| compound | symmetry | case | theory | remark | result |
|---|---|---|---|---|---|
| bixbyite In2O3 | Ia-3 | Tc on In's site, charge +2, spin 1, on the In site with 6 O at a mean 2.19 Å, about C2 symmetry, nucleus: Tc with 6 O at 1.90 to 2.13 Å, part of the defect and with the most spin | PBEsol on HSE06 geometries | not checked against measurements | ⁹⁹Tc nuclear quadrupole coupling constant (NQCC), eQV_zz/h 34.0 MHz |
| amorphous In-Ga-Zn-O (In:Ga:Zn = 2:3:1) | - | Zn atom (neighbours O at 1.96, 2.03, 2.03 and 2.09 Å; nearest metal Zn at 2.71 Å; 3.99 Å from the defect) at an O vacancy (charge +2; the missing O was bonded to 1 In and 2 Ga; nearest metals In at 2.0 Å, Ga at 2.3 Å, Ga at 2.5 Å, Ga at 3.5 Å and Ga at 3.7 Å) | LAK on r²SCAN geometries | such values missed their lab check; a learned potential made the glass; includes a lasting rearrangement of the glass | C_Q(⁶⁷Zn) -17.6 MHz; η (EFG) 0.58 |
| ScF₃(100) at its fivefold site | - | ligand transfer F* + AlCl(CH3)2 → Cl* + AlF(CH3)2, which hands Cl to a top Sc atom (originally bonded to 5 F; already with 2 Cl in place of as many F), 1.62 nm^2 surface supercell | RPBE//r²SCAN+rVV10 | not checked against measurements; other bonds change too | reaction energy ΔE = E(separated products) − E(separated reactants) -0.09 eV; energy of reaction from the isolated reactants to the adsorbed products, without desorption 0.01 eV; energy to desorb the gaseous product -0.10 eV |
| pristine (111) facet of Pt | - | ordered monolayer of the phosphonic acid C10H6F17O3P (R-PO(OH)2 → RPO3H* + ½ H2, R = 1H,1H,2H,2H-perfluorodecyl) | BEEF-vdW on rev-vdW-DF2 geometries | this kind of calculation missed its lab check | most favourable monolayer density in terms of energy per molecule (of 2.5, 3 and 3.75) 3.00 molecules/nm² |